Computed values

Formula & Space group & Case & Theory & Remark & Result \\
\hline
gas-phase reaction V(nPr)4 → V(nPr)3 + nPr & - & - & a collision-limit estimate on ωB97M(2)//PBE0-D3(BJ) & not checked against measurements & upper-limit estimate of log10(k$_{∞}$ / s⁻¹) at T = 200 °C -2.5; upper-limit estimate of log10(k$_{∞}$ / s⁻¹) at T = 300 °C 1.5; upper-limit estimate of log10(k$_{∞}$ / s⁻¹) at T = 400 °C 4.3 \\
zinc-blende ZnS & F$\bar{4}$3m, No. 216 & hydrogen interstitial defect, minimum-energy configuration at every charge state & HSE06 hybrid DFT & not checked against measurements & (+/−) transition level above the valence band 2.26 eV; dε(+1/-1)/dP, referenced to the VBM -33 meV/GPa; linear pressure coefficient of E$_{CBM}$ − ε(+1/-1) 96 meV/GPa \\
amorphous Ga-Zn oxide (Ga:Zn = 1:5) & - & Zn atom (neighbours O at 1.93, 1.97, 2.03 and 2.08 Å; nearest metal Zn at 2.86 Å; 4.25 Å from the defect) at an O vacancy (charge +1; the missing O was bonded to 2 Ga and 1 Zn; nearest metals Ga at 1.6 Å, Ga at 1.9 Å, Zn at 2.2 Å, Zn at 3.0 Å and Zn at 3.4 Å) & HSE06 on r²SCAN geometries & not checked against measurements; a learned potential made the glass; the structure isn't a minimum in HSE06; the isotropic part lacks core polarization; this form is never the stable one in HSE06 & contact hyperfine coupling to the Zn-67 nucleus 6.6 MHz; principal ⁶⁷Zn hyperfine coupling constant of smallest magnitude 6.1 MHz; ⁶⁷Zn hyperfine tensor eigenvalue of second-largest magnitude 6.2 MHz; zinc-67 principal hyperfine parameter A of largest magnitude 7.5 MHz \\
rutile TiO$_{2}$ & - & substitutional silver on the titanium site, net spin moment: 0 μB for charge +1, 1 μB for charge 0 & DD-r²SCAN & the same atoms are lower as another defect; depends on the cell's size; from an extrapolated curve; such barriers missed their lab check, and real ones can be far lower & classical barrier for electron capture at charge state +1 (configuration-coordinate diagram) 0.98 eV \\
bare TiN(100) & - & reaction InCp → In* + C5H5* (InCp = (cyclopentadienyl)indium), 1.16 nm² cell, gas at 10 Pa & transition-state theory on r²SCAN+rVV10 & this method missed its lab check on sticking probabilities; a lower path may exist; its electronic state is in doubt; the product can fall back, so it assumes a further step that takes 1 s & log10(r$_{net}$ / s⁻¹) per site at 150 °C, competing reactions neglected 2.4; log10(r$_{net}$ / s⁻¹) per site at 250 °C, competing reactions neglected -0.4; log10(r$_{net}$ / s⁻¹) per site at 350 °C, competing reactions neglected -2.3; log10(r$_{net}$ / s⁻¹) per site at 450 °C, competing reactions neglected -3.6 \\
diamond cubic Si & Fd-3m & interstitial Co, charge +1, spin 1, about Td symmetry, nucleus: Si with 4 Si at 2.36 to 2.39 Å and 1 Co at 2.74 Å, 2.74 Å from the atom with the most spin, mean of 6 alike & PBEsol on HSE06 geometries & the isotropic part lacks core polarization & ²⁹Si a$_{iso}$ -6.53 MHz; A$_{dip}$(²⁹Si) (A∥ = A$_{iso}$ + 2A_dip) -1.87 MHz \\
monoclinic P21/c Hf$_{0.5}$Zr$_{0.5}$O$_{2}$ with 9.38% cation-site Co doping and 4.69% of O sites vacant for charge compensation & - & zero pressure, one Zr$_{15}$Hf$_{14}$Co$_{3}$O$_{61}$ SQS & DFT (PBEsol) & not checked against measurements & average high-frequency dielectric constant ε$_{∞}$ 5.20 \\
stack of two α-In$_{2}$Se$_{3}$-type In$_{2}$S$_{3}$ quintuple layers in the AcBbA BcCaB configuration with their tetrahedrally coordinated sides toward the van der Waals gap & - & bottom-up stacking notation, uppercase anions & rev-vdW-DF2 with spin-orbit coupling & not checked against measurements; a layer's own planes slip at some shifts, so it may keep its form only by symmetry & interlayer electrostatic potential difference (top minus bottom, averaged over each layer's atoms) 9.9 mV \\